Calculated properties

HSE12s gives the MnRh6Al5(010) surface in Cmmm (18.9-Å-thick slab) (remark: doubtful: it includes the strain energy of another functional's geometry) a surface energy per unit area of 2.31 J/m^2. r2SCAN gives the neutral Ga vacancy (site 1 of 2) in CaYAu2Ga4 in Amm2 (supercell size: 32 atoms) a near-Fermi-level density of states (DOS, window half-width ≈ 0.4 eV) of 0.313 states/eV per atom. r2SCAN+SOC gives the Y2SiS(001) surface in I41/amd (11.3-Å-thick slab) a surface energy per unit area of 0.78 J/m^2. r2SCAN predicts that ScZnGaAl in Pmmm has a near-Fermi-level density of states (DOS, window half-width ≈ 0.4 eV) of 0.292 states/eV per atom. MS-PBEl gives the Mg6Ga2N(111) surface in Fm-3m (5.0-Å-thick slab) (remark: doubtful: it includes the strain energy of another functional's geometry) a surface energy per unit area of 0.71 J/m^2. HSE06 predicts that ordered Zn0.5Cd0.5Se in Pmn21 has a mean nearest-neighbour (NN) distance of cadmium for a coordination number of 4 of 2.643 Å. PBEsol gives Be2In4SiGeN8 in Amm2 a formation energy of -0.36 eV/atom. PBEsol predicts that ordered Hf0.5Zr0.5S2 in Cm (remark: doubtful: it includes the strain energy of another functional's geometry) has an energy of mixing ΔE_mix (reference states: ZrS2 and HfS2, both in space group P63mc) of -0.042 meV/atom. r2SCAN+rVV10+SOC predicts that Te incorporated on the Sb sublattice (site 5 of 6) in Ga5AlSb6 in Pm (1/12 substitution) (remark: doubtful: it includes the strain energy of another functional's geometry) has an energy of substitution of 0.41 eV. PET-OMat-S (machine-learned potential) gives a neutral B-on-C antisite (site 1 of 3) in BeB2C2 in Pmmn (40-site supercell, all Δμ = 0 relative to the elemental phases) a defect formation energy of 2.32 eV. HSE06 predicts that the ThNiAl(10-10) surface in P-62m (18.0-Å-thick slab) has a work function Φ of 2.97 eV. SevenNet-l3i5 (machine-learned potential) gives a neutral Ge-on-Pd antisite in Ca3PdGa3Ge2 in P31m (54-site supercell, all Δμ = 0 relative to the elemental phases) a defect formation energy of 1.27 eV. PET-MAD-S 1.6 (machine-learned potential) predicts that HfZr5Si3 in Amm2 has a G_VRH of 61.68 GPa, a Young's modulus (Voigt–Reuss–Hill average) of 156.9 GPa, a frequency of the highest optical mode at Γ in the computed cell of 401.1 1/cm, an energy of mixing ΔE_mix (reference states: Hf2Si and Zr2Si, both in space group P-62m) of -15.37 meV/atom, an isotropic Poisson ratio (VRH) of 0.272 and a longitudinal wave speed c_L in a polycrystal of 5.411 km s⁻¹. HSE06 gives the ScNi(110) surface in Pm-3m (13.3-Å-thick slab) (remark: doubtful: it includes the strain energy of another functional's geometry) a surface energy per unit area of 1.38 J/m^2. optB88-vdW gives the Ca3Pt4Si2(010) surface in C2/m (4.2-Å-thick slab) (remark: doubtful: it includes the strain energy of another functional's geometry) a surface energy per unit area of 1.20 J/m^2. r2SCAN gives Zn3Cd5SeTe7 in Pmm2 (remark: doubtful) an optical constant k at λ = 589 nm of 0.256, a RI at 193 nm of 1.804 and an optical constant k at λ = 193 nm of 2.228.